We ran DFT (r2SCAN) on I4SeTl2 (I4/mmm, tetragonal) and found that its ΔH_f is -0.54 eV atom⁻¹.
When the (101) face of Al4Ge2La2Ni (I4/mmm, tetragonal) (4.1 Å thick film) is calculated with hybrid DFT (HSE06) (remark: doubtful: it includes the strain energy of another functional's geometry), the surface energy is 1.31 J m-2.
When Rh3Sn4 (R-3m, rhombohedral) is calculated with SevenNet-l3i5 (machine-learned potential), the compression modulus is 112 GPa.
When O15Sb4Sr5 (P-3m1, trigonal) is calculated with r2SCAN0, the computed band gap is 2.22 eV.
We ran GAM on a neutral vacant oxygen site (Va(O)) (site 2 of 3) in KTO (KTaO3) (C2/m, monoclinic) (30-atom supercell, referenced to the pure elements) (remark: doubtful: it includes the strain energy of another functional's geometry) and found that its E_f is 6.59 eV.
We ran hybrid DFT (HSE06) on neutral antisite tin on the gallium sublattice (Sn(Ga)) in Ga2SnY5 (Fmmm, orthorhombic) (32-atom supercell, referenced to the pure elements) (remark: doubtful: it includes the strain energy of another functional's geometry) and found that its E_f is -0.28 eV.
We ran DFT (PBEsol) on Ca2Ge4PdPt3 (P-4m2, tetragonal) (remark: doubtful: it relaxed to a cell whose proportions differ from the given one's by over 8%) and found that its density of states within about 0.4 eV of the Fermi energy is 0.450 states/eV per atom.
We ran hybrid DFT (HSE06) on the (001) face of CoRu5Sc6 (Immm, orthorhombic) (13.4 Å thick film) (remark: doubtful: it includes the strain energy of another functional's geometry) and found that its surface energy is 2.08 J m-2.
When a bismuth-on-germanium substitution (Bi(Ge)) (site 4 of 4) in ordered Sn0.5Ge0.5 (Cm, monoclinic) (1 out of 16) is calculated with DFT (r2SCAN), the a-axis length is 16.21 Å, the unit-cell edge length b is 4.370 Å, the c-axis length is 7.524 Å, the doped-site bond distance d_avg, averaged over the 4 nearest neighbours is 2.881 Å and the relative variation of the volume per atom is 2.299 %.
When a neutral vacant chlorine site (Va(Cl)) in a sheet of ClCoF (36 atoms/cell) is calculated with hybrid DFT (HSE06) (remark: doubtful), the ionization potential (IP) is 5.27 eV.
We ran hybrid DFT (HSE06) on F3Pb (Fm-3m, cubic) and found that its a-axis length is 9.013 Å, its density is 4.793 g/cc, its avg. NN distance r_NN is 2.117 Å and its average nearest-neighbor distance for fluorine atoms is 2.072 Å.
When the (010) face of La6PS5 (C2/m, monoclinic) (18.6 Å thick film) is calculated with hybrid DFT (HSE06) (remark: doubtful: it includes the strain energy of another functional's geometry), the surface energy is 0.94 J m-2.